Within r2SCAN+rVV10, the band of the C-C stretch of CH bonded to two C and Ru (mixed with the bend of CH bonded to two C and Ru; 3 modes per cell) at the reacting site before the step O-H* + O-Ru(EtCp)* → (O)2Ru* + EtCpH (earlier: Ru(EtCp)(dmpd) binds at O-H and loses dmpd as Hdmpd; dmpd = 2,4-dimethylpentadienyl) on amorphous SiO2 with 4.1 OH per nm² (1.5 nm² cell) (remark: such values missed their lab check in r2SCAN+rVV10; one small patch, and a learned potential made the glass) is found to have an intensity-weighted band centre (harmonic) of 1395 cm⁻¹ and a harmonic frequency of the deuterated isotopologue (D replacing H) of 1332 cm⁻¹.